Computed values

compound  case  theory  result
second transition state in the aqueous cleavage of the Si-O bond of SiH2(OH)-OSiH3 (a cluster model of hydrogen silsesquioxane) by water  3 further explicit waters, in pure water, associative path; at this point: Si-O breaks and H transfer  ωB97M-V/SMD//B3LYP-D4  Si-O Wiberg bond order (bond to the leaving group) 0.39; intrinsic atomic orbital charge on the central Si 1.36 e; intrinsic atomic orbital charge on the leaving O -0.92 e
second intermediate in the aqueous cleavage of the Si-O bond of SiF3-OSi(OH)2F (a cluster model of SiO2) by acid hydrolysis with H3O⁺  3 further explicit waters, etchant at 1 mol/L, associative path; at this point: adduct  ωB97M-V/SMD//B3LYP-D4  Si-O Wiberg bond order (bond to the leaving group) 0.66; intrinsic atomic orbital charge on the central Si 2.02 e; intrinsic atomic orbital charge on the leaving O -1.02 e
third transition state in the aqueous cleavage of the Si-O bond of Si(OH)3-OSiH3 (a cluster model of SiO2) by HF with H3PO4  3 further explicit waters, etchant at 1 mol/L, its parts already together, associative path; at this point: Si-O breaks  ωB97M-V/SMD//B3LYP-D4  Si-O Wiberg bond order (bond to the leaving group) 0.12; intrinsic atomic orbital charge on the central Si 1.98 e; intrinsic atomic orbital charge on the leaving O -0.90 e
first transition state in the aqueous cleavage of the Si-O bond of Si(OH)F2-OSiH3 (a cluster model of SiO2) by water (helped by ethylenediamine)  3 further explicit waters, etchant at 1 mol/L, associative path; at this point: Si-O forms and H transfer  ωB97M-V/SMD//B3LYP-D4  Si-O Wiberg bond order (bond to the leaving group) 0.67; intrinsic atomic orbital charge on the central Si 1.93 e; intrinsic atomic orbital charge on the leaving O -1.03 e; Si-O Wiberg bond order (forming bond) 0.35
first transition state (TS1) in the aqueous reaction of H2O with Si(OH)3-OSi(OH)F2 (SiO2 model cluster, Si-O bond cleavage)  3 further explicit waters, in pure water, associative path; at this point: Si-O forms and 2 H transfers  ωB97M-V/SMD//B3LYP-D4  Si-O Wiberg bond order (bond to the leaving group) 0.51; intrinsic atomic orbital charge on the central Si 1.87 e; intrinsic atomic orbital charge on the leaving O -1.04 e; Si-O Wiberg bond order (forming bond) 0.52
first transition state in the aqueous cleavage of the Si-O bond of Si(OH)2F-OSi(OH)3 (a cluster model of SiO2) by two HF  3 further explicit waters, etchant at 1 mol/L, its parts already together, associative path; at this point: Si-F forms and H transfer  ωB97M-V/SMD//B3LYP-D4  Si-O Wiberg bond order (bond to the leaving group) 0.70; intrinsic atomic orbital charge on the central Si 1.99 e; intrinsic atomic orbital charge on the leaving O -1.02 e; Si-F Wiberg bond order (forming bond) 0.19
TS1 for Si–O bond cleavage in SiF3-OSi(OH)3 (SiO2 cluster model) by aqueous HF2⁻  3 further explicit waters, etchant at 1 mol/L, associative path; at this point: Si-F forms and H transfer  ωB97M-V/SMD//B3LYP-D4  Si-O Wiberg bond order (bond to the leaving group) 0.77; intrinsic atomic orbital charge on the central Si 2.09 e; intrinsic atomic orbital charge on the leaving O -1.02 e; Si-F Wiberg bond order (forming bond) 0.18
the third intermediate in the aqueous cleavage of the Si-O bond of Si(OH)3-OSiH3 (a cluster model of SiO2) by water (helped by HF)  3 further explicit waters, etchant at 1 mol/L, associative path; at this point: adduct  ωB97M-V/SMD//B3LYP-D4  Si-O Wiberg bond order (bond to the leaving group) 0.34; intrinsic atomic orbital charge on the central Si 1.88 e; intrinsic atomic orbital charge on the leaving O -0.85 e
the first transition state in the aqueous cleavage of the Si-O bond of Si(OH)3-OSi(OH)3 (a cluster model of SiO2) by water  3 further explicit waters, in pure water, associative path; at this point: Si-O forms and 2 H transfers  ωB97M-V/SMD//B3LYP-D4  Si-O Wiberg bond order (bond to the leaving group) 0.63; intrinsic atomic orbital charge on the central Si 1.87 e; intrinsic atomic orbital charge on the leaving O -1.03 e; Si-O Wiberg bond order (forming bond) 0.52
the second intermediate in the aqueous cleavage of the Si-O bond of Si(OH)F2-OSiH3 (a cluster model of SiO2) by HF2⁻  4 further explicit waters, etchant at 1 mol/L, associative path; at this point: adduct  ωB97M-V/SMD//B3LYP-D4  Si-O Wiberg bond order (bond to the leaving group) 0.49; intrinsic atomic orbital charge on the central Si 1.95 e; intrinsic atomic orbital charge on the leaving O -0.98 e
third intermediate in the aqueous cleavage of the Si-O bond of SiF3-OSi(NH2)3 (a cluster model of silicon oxynitride) by water  3 further explicit waters, in pure water, associative path; at this point: adduct  ωB97M-V/SMD//B3LYP-D4  Si-O Wiberg bond order (bond to the leaving group) 0.40; intrinsic atomic orbital charge on the central Si 2.02 e; intrinsic atomic orbital charge on the leaving O -0.86 e
second transition state of F⁻ attack on the SiO2 model cluster Si(OH)3-OSi(OH)3 in aqueous solution (Si–O cleavage pathway)  1 further explicit water, etchant at 1 mol/L, associative path; at this point: Si-O breaks  ωB97M-V/SMD//B3LYP-D4  Si-O Wiberg bond order (bond to the leaving group) 0.21; intrinsic atomic orbital charge on the central Si 1.94 e; intrinsic atomic orbital charge on the leaving O -1.07 e
third transition state in the aqueous cleavage of the Si-O bond of Si(OH)3-OB(OH)3⁻ (a cluster model of borosilicate glass) by water (helped by H3PO4)  3 further explicit waters, etchant at 1 mol/L, associative path; at this point: Si-O breaks  ωB97M-V/SMD//B3LYP-D4  Si-O Wiberg bond order (bond to the leaving group) 0.21; intrinsic atomic orbital charge on the central Si 1.90 e; intrinsic atomic orbital charge on the leaving O -0.74 e
the first transition state in the aqueous cleavage of the Si-O bond of Si(CH3)2(OH)-OSi(OH)3 (a cluster model of a low-k organosilicate) by acid hydrolysis with H3O⁺  3 further explicit waters, etchant at 1 mol/L, associative path; at this point: Si-O forms and H transfer  ωB97M-V/SMD//B3LYP-D4  Si-O Wiberg bond order (bond to the leaving group) 0.47; intrinsic atomic orbital charge on the central Si 1.68 e; intrinsic atomic orbital charge on the leaving O -0.90 e; Si-O Wiberg bond order (forming bond) 0.23
first intermediate in the aqueous cleavage of the Si-O bond of SiF3-OSi(OH)3 (a cluster model of SiO2) by F⁻  3 further explicit waters, etchant at 1 mol/L, associative path; at this point: adduct  ωB97M-V/SMD//B3LYP-D4  Si-O Wiberg bond order (bond to the leaving group) 0.69; intrinsic atomic orbital charge on the central Si 2.05 e; intrinsic atomic orbital charge on the leaving O -1.04 e
third intermediate in the aqueous cleavage of the Si-O bond of SiF3-OSO2OH (a cluster model of SiO2 in sulfuric acid) by F⁻  3 further explicit waters, etchant at 1 mol/L, associative path; at this point: adduct  ωB97M-V/SMD//B3LYP-D4  Si-O Wiberg bond order (bond to the leaving group) 0.37; intrinsic atomic orbital charge on the central Si 1.98 e; intrinsic atomic orbital charge on the leaving O -0.93 e
second transition state in the aqueous cleavage of the Si-O bond of Si(OH)2-O in the ring Si(OH)2O(Si(OH)2O)2 (a cluster model of strained SiO2) by H3PO4  3 further explicit waters, etchant at 1 mol/L, associative path; at this point: Si-O breaks and 3 H transfers  ωB97M-V/SMD//B3LYP-D4  Si-O Wiberg bond order (bond to the leaving group) 0.33; intrinsic atomic orbital charge on the central Si 1.90 e; intrinsic atomic orbital charge on the leaving O -0.94 e
first transition state in the aqueous cleavage of the Si-O bond of Si(OH)3-OSi(OH)3 (a cluster model of SiO2) by water (helped by ethylenediamine)  3 further explicit waters, etchant at 1 mol/L, associative path; at this point: Si-O forms and H transfer  ωB97M-V/SMD//B3LYP-D4  Si-O Wiberg bond order (bond to the leaving group) 0.68; intrinsic atomic orbital charge on the central Si 1.89 e; intrinsic atomic orbital charge on the leaving O -1.03 e; Si-O Wiberg bond order (forming bond) 0.29
intermediate in the aqueous cleavage of the Si-O bond of Si(OH)2-O in the ring Si(OH)2O(Si(OH)2O)3 (a cluster model of SiO2) by F⁻  3 further explicit waters, etchant at 1 mol/L, associative path; at this point: adduct  ωB97M-V/SMD//B3LYP-D4  Si-O Wiberg bond order (bond to the leaving group) 0.64; intrinsic atomic orbital charge on the central Si 1.92 e; intrinsic atomic orbital charge on the leaving O -1.02 e; Si-F Wiberg bond order (new bond) 0.47
fifth transition state in the aqueous cleavage of the Si-O bond of SiF3-OGe(OH)3 (a cluster model of SiGe's oxide) by H3PO4  3 further explicit waters, etchant at 1 mol/L, associative path; at this point: Si-O breaks  ωB97M-V/SMD//B3LYP-D4  Si-O Wiberg bond order (bond to the leaving group) 0.04; intrinsic atomic orbital charge on the central Si 2.00 e; intrinsic atomic orbital charge on the leaving O -0.85 e
first intermediate in the aqueous cleavage of the Si-O bond of Si(OH)2F-OSi(OH)3 (a cluster model of SiO2) by water (helped by H3PO4)  3 further explicit waters, etchant at 1 mol/L, associative path; at this point: adduct  ωB97M-V/SMD//B3LYP-D4  Si-O Wiberg bond order (bond to the leaving group) 0.68; intrinsic atomic orbital charge on the central Si 1.94 e; intrinsic atomic orbital charge on the leaving O -1.02 e
second transition state in the aqueous cleavage of the Si-O bond of Si(OH)3-OSO2OH (a cluster model of SiO2 in sulfuric acid) by water  3 further explicit waters, in pure water, associative path; at this point: Si-O breaks and H transfer  ωB97M-V/SMD//B3LYP-D4  Si-O Wiberg bond order (bond to the leaving group) 0.37; intrinsic atomic orbital charge on the central Si 1.89 e; intrinsic atomic orbital charge on the leaving O -0.95 e
aqueous Si(OCH3)2(CH2OC(O)(C(CH3)(=CH2)))-OCH3  reactant, before attack at the bond written as a dash  ωB97M-V/SMD//B3LYP-D4  Si-O Wiberg bond order (bond to the leaving group) 0.76; intrinsic atomic orbital charge on the central Si 1.80 e; intrinsic atomic orbital charge on the leaving O -0.76 e; HOMO energy -9.866 eV; LUMO energy (may be a diffuse state) 0.704 eV
the third transition state in the aqueous cleavage of the Si-O bond of SiF3-OSi(OH)3 (a cluster model of SiO2) by HF2⁻ with NH4⁺  3 further explicit waters, etchant at 1 mol/L, its parts already together, associative path; at this point: H transfer  ωB97M-V/SMD//B3LYP-D4  Si-O Wiberg bond order (bond to the leaving group) 0.41; intrinsic atomic orbital charge on the central Si 2.00 e; intrinsic atomic orbital charge on the leaving O -0.91 e
second intermediate in the aqueous cleavage of the Si-O bond of Si(OH)3-OTi(OH)3 (a cluster model of a silicate of Ti) by acid hydrolysis with H3O⁺  3 further explicit waters, etchant at 1 mol/L, associative path; at this point: adduct  ωB97M-V/SMD//B3LYP-D4  Si-O Wiberg bond order (bond to the leaving group) 0.44; intrinsic atomic orbital charge on the central Si 1.88 e; intrinsic atomic orbital charge on the leaving O -0.68 e
second intermediate in the aqueous cleavage of the Si-O bond of Si(OSiH3)F2-OSiH3 (a cluster model of SiO2) by water (helped by H2PO4⁻)  3 further explicit waters, etchant at 1 mol/L, associative path; at this point: adduct  ωB97M-V/SMD//B3LYP-D4  Si-O Wiberg bond order (bond to the leaving group) 0.70; intrinsic atomic orbital charge on the central Si 1.93 e; intrinsic atomic orbital charge on the leaving O -1.02 e
the third transition state in the aqueous cleavage of the Si-O bond of SiF3-OSiH3 (a cluster model of SiO2) by HF with H3PO4  3 further explicit waters, etchant at 1 mol/L, its parts already together, associative path; at this point: 2 H transfers  ωB97M-V/SMD//B3LYP-D4  Si-O Wiberg bond order (bond to the leaving group) 0.48; intrinsic atomic orbital charge on the central Si 1.98 e; intrinsic atomic orbital charge on the leaving O -0.91 e
second transition state in the aqueous cleavage of the Si-O bond of Si(NH2)2(OH)-OSiH3 (a cluster model of silicon oxynitride) by OH⁻  3 further explicit waters, etchant at 1 mol/L, associative path; at this point: Si-O breaks  ωB97M-V/SMD//B3LYP-D4  Si-O Wiberg bond order (bond to the leaving group) 0.21; intrinsic atomic orbital charge on the central Si 1.80 e; intrinsic atomic orbital charge on the leaving O -1.03 e
intermediate in the aqueous cleavage of the Si-O bond of Si(OH)3-OH by HO2⁻ (keeping its O-O bond)  3 further explicit waters, etchant at 1 mol/L, associative path; at this point: adduct  ωB97M-V/SMD//B3LYP-D4  Si-O Wiberg bond order (bond to the leaving group) 0.68; intrinsic atomic orbital charge on the central Si 1.86 e; intrinsic atomic orbital charge on the leaving O -0.93 e
second intermediate in the aqueous cleavage of the Si-O bond of SiF3-OPO(OH)2 (a cluster model of phosphosilicate glass) by HF with H3O⁺  3 further explicit waters, etchant at 1 mol/L, its parts already together, associative path; at this point: adduct  ωB97M-V/SMD//B3LYP-D4  Si-O Wiberg bond order (bond to the leaving group) 0.47; intrinsic atomic orbital charge on the central Si 2.00 e; intrinsic atomic orbital charge on the leaving O -0.96 e
second transition state in the aqueous cleavage of the Si-O bond of Si(OSiH3)F2-OSiH3 (a cluster model of SiO2) by water (helped by H2PO4⁻)  3 further explicit waters, etchant at 1 mol/L, associative path; at this point: H transfer  ωB97M-V/SMD//B3LYP-D4  Si-O Wiberg bond order (bond to the leaving group) 0.71; intrinsic atomic orbital charge on the central Si 1.95 e; intrinsic atomic orbital charge on the leaving O -1.01 e
first intermediate in the aqueous cleavage of the Si-O bond of Si(OH)-O at a corner of the prism Si6O9, on the edge between its two triangles, whose other corners bear H (a cluster model of SiO2) by HF  3 further explicit waters, etchant at 1 mol/L, associative path; at this point: adduct  ωB97M-V/SMD//B3LYP-D4  Si-O Wiberg bond order (bond to the leaving group) 0.64; intrinsic atomic orbital charge on the central Si 1.91 e; intrinsic atomic orbital charge on the leaving O -1.01 e; Si-F Wiberg bond order (new bond) 0.50